DFT results

[transition-state theory on optB88-vdW//r2SCAN+rVV10] bare (110) face of tungsten, reaction [C6H6N]* + MoF6 → F* + [C6H6N]MoF5* at a full inhibitor layer of aniline (bound by aniline → C6H6N* + ½ H2; 2.7 per nm²), lateral cell area 1.48 nm², under 10 Pa of gas (remark: not checked against measurements; an unconfirmed saddle; with estimated vibrations): log10 of the rate constant of the reaction from the adsorbed state in s⁻¹ (400 °C) = 4.9
[rev-vdW-DF2//r2SCAN+rVV10] clean TiN(100), tricarbonyl(trimethylenemethane)ruthenium adsorbed on a full inhibitor layer of phenylphosphonic acid (bound by PhPO3H2 → PC6H6O3* + ½ H2; 4.5 per nm²), 1.78 nm² surface unit cell (remark: not checked against measurements; its electronic state is in doubt): molecular adsorption energy (negative if bound) = -0.34 eV
[transition-state theory on rev-vdW-DF2//r2SCAN+rVV10] α-cristobalite SiO2(101) surface with 4.9 Si-H groups per nm², reaction Si-H* + RuCp2 → Si-Ru(C5H5)* + CpH (RuCp2 = bis(cyclopentadienyl)ruthenium), lateral cell area 1.63 nm², under 10 Pa of gas (remark: not checked against measurements): Arrhenius activation energy of desorption of the gaseous product (250 °C) = 0.60 eV, log10 of the rate constant of desorption of the gaseous product in s⁻¹ (250 °C) = 11.2
[rev-vdW-DF2//r2SCAN+rVV10] a-HfO2 with an OH site density of 6.7 sites/nm², reaction O-H* + MoCl5 → O-MoCl4* + HCl at a full inhibitor layer of acetylacetone (enol) (bound by Hacac + OH* → C5H7O2* + H2O; 3.3 per nm²), 1.19 nm² surface unit cell (remark: not checked against measurements; a product has no bond to the surface, and might desorb; a surface atom is drawn up, over an unknown barrier; one patch of a glass that a learned potential made): reaction energy (from the separated reactants to the adsorbed products) = -1.01 eV, reaction energy (from the separated reactants to the separated products) = -0.89 eV
[transition-state theory on optB88-vdW//r2SCAN+rVV10] bare Ru(10-10), reaction [C5H14NSi]* + Ru(EtCp)2 → EtCp* + [C5H14NSi]Ru(EtCp)* (Ru(EtCp)2 = bis(ethylcyclopentadienyl)ruthenium) at a full inhibitor layer of (dimethylamino)trimethylsilane (bound by SiMe3(NMe2) → SiC5H14N* + ½ H2; 2.2 per nm²), 0.92 nm² cell, gas at 10 Pa (remark: not checked against measurements; from a constrained structure, not a true saddle; its electronic state is in doubt; r2SCAN+rVV10's magnetism here may be an artefact; with estimated vibrations): log10 of the rate constant of the reaction from the adsorbed state in s⁻¹ (250 °C) = -31.8
[transition-state theory on r2SCAN+rVV10] bare (111) face of copper, (1-ethyl-1,4-cyclohexadiene)(ethylbenzene)ruthenium adsorbed on a full inhibitor layer of acetylacetone (enol) (bound by Hacac → C5H7O2* + ½ H2; 2.7 per nm²), lateral cell area 1.48 nm², under 10 Pa of gas (remark: not checked against measurements; with estimated vibrations): log10 of the equilibrium fractional coverage by the intact molecule, ignoring reactions (250 °C) = -9.3